First-principles data

| compound | system | functional | remark | result |
|---|---|---|---|---|
| polar o-phase (Pca21) Hf0.5Zr0.5O2 (001) film with 6 layers of metal ions and vacuum on both sides | polarization along c, alternating Hf and Zr planes, 1×2 surface cell, 2 × (OH⁻ on +P, H⁺ on −P), 2 Nd on Hf sites and 1 O vacancy per 53 Å² cell, dopants in the surface cation layer on the +P side | r2SCAN+rVV10 | not checked against measurements; includes a lasting rearrangement of the host | mean effective coordination number (ECoN) of Nd 6.25; average Nd bond length 2.418 angstrom; average Bader charge of Nd 2.19 e; closest Nd···Nd contact distance 3.64 angstrom; shortest Nd–vacancy distance d(Nd–V_O) 2.04 angstrom; mean change in the vectors of bonds distant from the dopant sites 0.01 angstrom |
| Mg diffusion along the Σ3(112)[1-10] symmetric tilt GB in fcc Rh | - | RPBE | the same calculation in r2SCAN missed its lab check | segregation energy, E_seg, with respect to the most stable bulk site in Rh (negative for attraction) -0.20 eV |
| one H atom on free-standing graphene with a divacancy rebuilt as three pentagons and three heptagons | at the point of landing | r2SCAN+rVV10 | - | absolute height relative to the sheet midplane 1.29 angstrom; partial charge on H (Bader) 0.10 e; local magnetic moment of H (PAW sphere) 0.00 μB; d_min(guest H–sheet C) 1.11 angstrom; largest shift in position of a sheet atom 0.32 angstrom; total m_spin 0.00 μB |
| an α-In2Se3-type monolayer of In2SeTe2 (Se-In-Te-In-Te from the bottom) | the polar form is the one with its fourfold metal below, in a form with sixfold metals and the middle anion centred (AbCaB), on the polar form's lattice | LDA | not checked against measurements; rough, as the gap is nearly or fully closed; the gap closes away from the polar form, so it's sensitive to the k-mesh | relative energy with respect to the polar structure -6.65 meV per 5-atom cell |
| interstitial Ni in amorphous SrTiO3 | q = 0, cell-to-cell mean | r2SCAN | not checked against measurements; a learned potential made the glass | energy barrier to migrate 10 Å from the most stable site 1.80 eV |
| OH⁻-mediated Hf–O bond cleavage in the Hf(OSiH3)2(OH)-OSiH3 cluster model of hafnium silicate in aqueous solution | extra explicit H2O: 3, etchant: 1 mol/L, reaction type: hydrolysis | LC-ωPBE-D3(BJ)/SMD//B3LYP-D4 | this method missed its lab check; the change with temperature is unreliable; the metal has fewer neighbors than in many solids, so may react far more easily than its film; the metal may hold too few waters; ωB97M-V's barriers on metals are below measured ones; forms with a further bridge, which can be much lower, were left out | log10 of the pseudo-first-order Eyring rate constant per bond in s⁻¹ at 80 °C and 1 mol/L etchant 4.4 |
| substitutional Ru (Ni site) at the (111) twin boundary of NiSi in the MnP structure | 0.88 at/nm² of solute | r2SCAN | - | minimum Ru–Si separation 2.40 angstrom; minimum Ru–Ni separation 2.77 angstrom; additional expansion perpendicular to the boundary plane vs. the clean boundary 0.00 angstrom |
| amorphous In-Ga oxide (In:Ga = 2:1) | O atom (neighbours In at 2.05 Å (which has 5 O), In at 2.06 Å (5 O), In at 2.16 Å (6 O); 2.6 Å from the defect) at an O vacancy (charge +2; the missing O was bonded to 4 In; nearest metals In at 2.3 Å, In at 2.4 Å, In at 2.5 Å, In at 2.8 Å and In at 3.0 Å) | r2SCAN with a full core hole | such values missed their lab check; a learned potential made the glass | O K-edge onset energy relative to that of the same atom in the defect-free cell -0.19 eV; O K-edge NEXAFS centroid shift referenced to the same atom without the defect 0.04 eV |
| (0001)-oriented α-Al2O3 with a hydroxylated surface (15.3 bridging OH sites/nm²) | band of the symmetric Mo-O stretch of O bonded to two Al and Mo (mixed with the skeletal bend at Al bonded to six O; bend of OH bonded to two Al; one mode per cell) at the reacting site before the step O-H* + (O)2MoF4* → (O)3MoF3* + HF (earlier: MoF6 binds at O-H and loses F as HF, then the grafted group loses F as HF to another O-H), 1.4 nm² per periodic cell | PBEsol | such values missed their lab check in r2SCAN+rVV10 | harmonic vibrational frequency 801 cm-1 |
| the reaction TiBr2* → TiBr* + Br* on Si/Ti-terminated C54-TiSi2(131) (axes a < b < c) | - | optB88-vdW//rev-vdW-DF2 | this method puts whole depositions too far uphill | reaction energy with each species adsorbed separately 0.75 eV |
| hydroxylated (-111) surface of monoclinic HfO2 with 2.3 terminal and 2.3 bridging OH groups per nm² | N atom (in C10H24N3W; bonded to 2 C and W, and to Hf of the surface) of the adsorbed product of the step O-H* + W(NtBu)2(NMe2)2 → O-W(NtBu)2(NMe2)* + HNMe2, surface coverage 0.76 nm⁻² | r2SCAN+rVV10 | the product may have lower forms | N-C bond length (min) 1.47 angstrom; length of the longest nitrogen–carbon bond 1.49 angstrom; bond length d(N-W) 2.08 angstrom; length of the N-Hf bond to the substrate 2.49 angstrom; vertical distance above the highest heavy atom of the adsorbate-free surface 0.7 angstrom |
| amorphous gallium zinc oxide with an atomic Ga:Zn ratio of 5:1 | H atom (of a hydroxyl; nearest O at 0.969 and 2.42 Å; its O has Ga at 1.90 Å (which has 4 O), Ga at 1.90 Å (4 O)) at interstitial H (charge +1; as a hydroxyl; nearest metals Ga at 2.5 Å, Ga at 2.5 Å, Ga at 2.8 Å, Zn at 3.1 Å and Zn at 3.3 Å) | LAK on r2SCAN geometries | such values missed their lab check, which had only other elements; a learned potential made the glass | C_Q(²H) 0.284 MHz; EFG asymmetry parameter η 0.09 |